DFT results

At the r²SCAN+rVV10 level, SrYbI4 in No. 10 shows a hole mass (along b) of 40 m_e.

According to DFT (r2SCAN), La2BiO5 in C2 has a hole mass (at 18° from [10−1]) of 3.5 m_e, a hole mass (at 18° from [101]) of 4.3 m_e and a hole mass (along b) of 12 m_e.

According to r²SCAN+rVV10, Rb2AuCl in No. 63 has a hole mass (along a) of 0.41 m_e and a hole mass (along c) of 0.81 m_e.

According to DFT (r2SCAN), K4GeO3(NH2)2 in No. 14 has a hole mass (along c) of 6.3 m_e.

According to r²SCAN+rVV10, CsPbDyI6 in No. 149 has a hole mass (in the ab plane) of 3.5 m_e and a hole mass (along c) of 5.2 m_e.

At the r²SCAN+rVV10 level, Ge2S3Br2 in No. 2 shows a hole mass (at 6° from [011]) of 4.2 m_e, a hole mass (at 22° from [1−10]) of 9.5 m_e and a hole mass (at 17° from [11−1]) of 14 m_e.

At the r²SCAN+rVV10 level, Rb3La3CeS8 in R-3m shows a hole mass (in the ab plane) of 1.9 m_e and a hole mass (along c) of 5.2 m_e.

According to DFT (r2SCAN), anatase hafnium oxide has a hole mass (in the ab plane) of 1.6 m_e and a hole mass (along c) of 2.2 m_e.

At the r²SCAN+rVV10 level, C8H12I2 in No. 15 shows a hole mass (at 2° from the normal to the bc plane) of 1.8 m_e, a hole mass (along b) of 2.5 m_e and a hole mass (at 2° from c) of 8.8 m_e.

At the DFT (r2SCAN) level, SrCrTeO6 in No. 149 shows a hole mass (in the ab plane) of 39 m_e and a hole mass (along c) of 49 m_e.

At the r²SCAN+rVV10 level, ZnAl2Te3Se in No. 1 shows a hole mass (at 10° from [110]) of 0.30 m_e, a hole mass (at 18° from the normal to the ab plane) of 0.87 m_e and a hole mass (at 15° from [1−10]) of 4.5 m_e.

At the DFT (r2SCAN) level, Ti3Pd4Sb4 in No. 121 shows a hole mass (in the ab plane) of 0.66 m_e and a hole mass (along c) of 5.7 m_e.

According to r²SCAN+rVV10, RbGaAs in No. 12 has a hole mass (at 8° from a) of 0.30 m_e, a hole mass (along b) of 1.2 m_e and a hole mass (at 8° from the normal to the ab plane) of 1.7 m_e.

At the r²SCAN+rVV10 level, C6H12BNO6 in No. 20 shows a hole mass (along c) of 5.7 m_e, a hole mass (along a) of 9.3 m_e and a hole mass (along b) of 23 m_e.

According to r²SCAN+rVV10, GaCrTe3 in No. 11 has a hole mass (along b) of 0.19 m_e, a hole mass (at 4° from the normal to the bc plane) of 1.1 m_e and a hole mass (at 4° from c) of 4.0 m_e.

According to r²SCAN+rVV10, C10H8O2 in No. 4 has a hole mass (along b) of 2.0 m_e, a hole mass (at 17° from c) of 4.5 m_e and a hole mass (at 17° from the normal to the bc plane) of 12 m_e.

At the r²SCAN+rVV10 level, Sr2BiAlTe5 in Cmc21 shows a hole mass (along a) of 0.41 m_e, a hole mass (along c) of 0.48 m_e and a hole mass (along b) of 5.2 m_e.

According to r²SCAN+rVV10, zinc indium telluride in No. 111 has a hole mass (in the ab plane) of 0.52 m_e and a hole mass (along c) of 0.62 m_e.

At the DFT (r2SCAN) level, Ce2OS2 in No. 62 shows a hole mass (along b) of 19 m_e.

According to r²SCAN+rVV10, CsHg2Br in No. 11 has a hole mass (along b) of 0.48 m_e, a hole mass (at 10° from a) of 0.79 m_e and a hole mass (at 10° from the normal to the ab plane) of 8.1 m_e.

According to r²SCAN+U+rVV10, PbFe2I8 in No. 12 has a hole mass (at 6° from [101]) of 1.4 m_e, a hole mass (along b) of 6.2 m_e and a hole mass (at 28° from c) of 9.4 m_e.

According to DFT (r2SCAN), Li2SrSiSe4 in No. 121 has a hole mass (in the ab plane) of 0.61 m_e and a hole mass (along c) of 1.1 m_e.

According to DFT (r2SCAN), Tutton salt Rb2Cu(SO4)2·6H2O has a hole mass (along b) of 41 m_e.

According to r²SCAN+rVV10, W2Se3S in P-6m2 has a hole mass (in the ab plane) of 0.76 m_e and a hole mass (along c) of 1.1 m_e.